Calculations on Rb<sub>2</sub>FeSe<sub>2</sub> in Ibam with r²SCAN yield a ρ of 4.002 g/cm³, an avg. NN distance r<sub>NN</sub> of 2.859 angstrom, a lattice parameter a of 7.310 angstrom, a lattice constant b of 13.77 angstrom, a c lattice constant of 6.345 angstrom and a mean Rb-site bond distance (CN = 10) of 3.640 angstrom. With HSE06+D3, we obtain for YLuCl<sub>2</sub>Br<sub>4</sub> in C2 (under biaxial strain of +0.75% in the (001) plane) a lattice parameter a of 7.150 angstrom, a lattice constant b of 12.04 angstrom, a c lattice constant of 6.962 angstrom, a ρ of 3.837 g/cm³, an avg. NN distance r<sub>NN</sub> of 2.688 angstrom and a shortest Y–X distance (X in the first shell) of 2.645 angstrom. With HSE06+BSE, we obtain for cubic double perovskite strontium aluminum niobate (ε = +3.6% along [111], all other strain components zero) an E<sub>b</sub> (lowest direct exciton) of 0.731 eV and a real part of the complex refractive index at 589 nm with excitonic effects of 2.191. Calculations on La<sub>2</sub>Ni<sub>3</sub>MnGe<sub>4</sub> in P-4m2 with LDA yield a D(E) averaged from about 0.2 eV below to about 0.2 eV above E<sub>F</sub> of 0.623 states/eV per atom and a maximum site-projected spin moment of 2.796 μ_B. With TPSS, we obtain for Ge<sub>2</sub>SeTe in Cm (remark: doubtful: it includes the strain energy of another functional's geometry) a total energy with respect to the R3m configuration with 40% unlike-atom pairs of 6.411 meV atom⁻¹. With r²SCAN, we obtain for TaNb<sub>3</sub>Ni<sub>8</sub>Cu<sub>4</sub> in Fmm2 a V/N of 12.4 Å³ per atom. With r²SCAN, we obtain for Sc<sub>2</sub>Sb<sub>2</sub>Se<sub>3</sub>Te<sub>3</sub> in Imm2 a V/N of 28.3 Å³ per atom. Calculations on Sr2Cu2MgO2Se2 in I4/mmm (at 8 GPa) with GGA-PBEsol yield a V/N of 15.0 Å³ per atom. Calculations on La<sub>2</sub>IrO<sub>5</sub> in I4/m (under biaxial strain of -0.8% in the (100) plane) with r²SCAN yield a c lattice constant of 5.654 angstrom, a ρ of 7.801 g/cm³, an avg. NN distance r<sub>NN</sub> of 2.098 angstrom, a shortest Ir–X distance (X in the first shell) of 1.926 angstrom, a longest Ir bond length in the first coordination shell of 1.932 angstrom and a (100) out-of-plane strain of 0.609 %. With r²SCAN, we obtain for NiCo<sub>3</sub>B<sub>2</sub> in Fmm2 a V/N of 8.6 Å³ per atom. With GGA-PBEsol, we obtain for Pd<sub>2</sub>AuBi<sub>4</sub> in R-3m a formation energy from the elements of -0.23 eV atom⁻¹. With rVV10, we obtain for S<sub>7</sub>O<sub>6</sub>F<sub>30</sub> in R-3 a C<sub>33</sub> of 44.99 GPa, a C<sub>44</sub> of 4.38 GPa and a VRH Poisson's ratio of 0.263. With HISS, we obtain for Pt<sub>2</sub>NiZn in I4/mmm (AFM stacking of FM (110) layers) a computed band-gap energy of 0.00 eV. Calculations on YOBr in P4/nmm with TASK yield an average electron effective mass of 1.73 m₀. With r²SCAN, we obtain for Au8In2SnPbSb4 in Cmmm a lattice parameter a of 8.069 angstrom, a lattice constant b of 11.41 angstrom, a c lattice constant of 8.131 angstrom, a ρ of 11.62 g/cm³, an avg. NN distance r<sub>NN</sub> of 2.824 angstrom and a shortest In–X distance (X in the first shell) of 2.778 angstrom. Calculations on CoPtNi<sub>3</sub>Al<sub>3</sub> in Amm2 with BEEF-vdW (remark: doubtful: it includes the strain energy of another functional's geometry) yield a formation energy from the elements of -0.50 eV atom⁻¹.